When La substituting for Ca in CaCo3B2 (P6/mmm) (1 in 6) is calculated with DFT-r2SCAN, the substitution energy is -0.09 eV. We ran DFT-HSE06 on the (110) surface of cubic PdCuZnAl (F-43m) (8.4 Å film) (remark: doubtful: it includes the strain energy of another functional's geometry) and found that its surface energy is 1.30 J/m². When La4Ni3PtSn2 (Cm) is calculated with MACE-MPA-0 (machine-learned potential), the volume is 23.7 Å³ per atom. We ran DFT-PBEsol on triclinic Pd₁₃Si₂ (P-1) and found that its density of states within about 0.4 eV of the Fermi level is 0.865 states/eV per atom. When HgZn2S2Te (Imm2) is calculated with DFT-HSE06, the computed band gap is 0.98 eV. When Te substituting for Se (site 3 of 4) in In3GaSe4 (R3m) (1 in 16) is calculated with DD-r²SCANH, the computed widest gap near the Fermi level is 1.410 eV and the computed gap between filled and empty levels is 1.410 eV. When tetragonal Sr₂Pd₄PSb₃ (P-4m2) is calculated with OFR2, the density of states within about 0.4 eV of the Fermi level is 0.487 states/eV per atom. When Si-site Sn in triclinic Fe₁₃Si₂ (P-1) (1 in 4) is calculated with DFT-r2SCAN, the density of states within about 0.4 eV of the Fermi level is 0.563 states/eV per atom, the spin polarisation near the Fermi level is -34.67 %, the net spin moment of the cell is 65.83 μB and the largest spin moment on one atom is 2.774 μB.